{"compound": "Sr2TiO4(001) [I4/mmm] with a Ba2CaWO6(110) [I4/m] overlayer", "method": "r2SCAN+rVV10 with HSE06 band edges", "ΔEv (Ba2CaWO6 relative to Sr2TiO4) [eV]": -0.32, "ΔEc (Ba2CaWO6 relative to Sr2TiO4) [eV]": 0.40}
{"compound": "I4/mcm CuAl2(101) on P63/m Si3N4(10-10)", "method": "r2SCAN+rVV10", "remark": "this method failed a lab check: work of separation", "work of separation [J/m^2]": 2.40}
{"compound": "GaN/amorphous Si0.8Sm0.2O1.9 interface", "method": "r2SCAN with hybrid band edges", "remark": "a learned potential made the glass; 4f levels left out", "valence-edge offset (barrier for holes) [eV]": 1.326}
{"compound": "TiPt8/Ge(100) interface", "method": "DFT-r2SCAN", "interface energy per unit area [J/m^2]": -0.59}
{"compound": "P4/mmm NbIr(100) on F-43m BP(110)", "method": "r2SCAN+rVV10", "remark": "this method failed a lab check: work of separation", "work of separation [J/m^2]": 3.42}
{"compound": "Mg0.875Hg0.125S/Ga0.8125In0.1875P heterojunction on GaAs(110)", "method": "HSE06 + spin-orbit coupling", "ΔEv (Mg0.875Hg0.125S relative to Ga0.8125In0.1875P) [eV]": -1.680, "calculated band gap Eg of Mg0.875Hg0.125S [eV]": 3.422, "calculated band gap Eg of Ga0.8125In0.1875P [eV]": 1.911}
{"compound": "R-3m PtCoO2(0001) on Fm-3m Rb2PbCl6(111)", "method": "r2SCAN+rVV10 with HSE06 band edges", "remark": "this method failed a lab check: a barrier's change between two metals on one substrate", "n-type barrier height [eV]": -0.16, "p-type barrier height [eV]": 2.44}
{"compound": "CoGa(110) [Pm-3m]/AlGaN2(100) [Pmc2_1] [wurtzite (11-20)]", "method": "r2SCAN+rVV10", "remark": "this method failed a lab check: work of separation", "work of separation [J/m^2]": 1.52}